When Ru(EtCp)2 adsorbed on Ru/Si-terminated CsCl-type RuSi(110) is calculated with rev-vdW-DF2 (remark: this method missed its lab check on binding energies), the ΔG_ads (harmonic approximation, 200 °C, 10 Pa) is 0.45 eV, the ΔG_ads (harmonic approximation, 300 °C, 10 Pa) is 0.72 eV and the ΔG_ads (harmonic approximation, 400 °C, 10 Pa) is 0.99 eV.
We ran r²SCAN+rVV10//rev-vdW-DF2 on cyclo[CH2CHCHCH2CHCHCHCH] adsorbed on Cu(111) (remark: the same calculation in rev-vdW-DF2 missed its lab check on binding energies) and found that its ΔG_ads (harmonic approximation, 200 °C, 10 Pa) is -0.04 eV, its ΔG_ads (harmonic approximation, 300 °C, 10 Pa) is 0.23 eV and its ΔG_ads (harmonic approximation, 400 °C, 10 Pa) is 0.50 eV.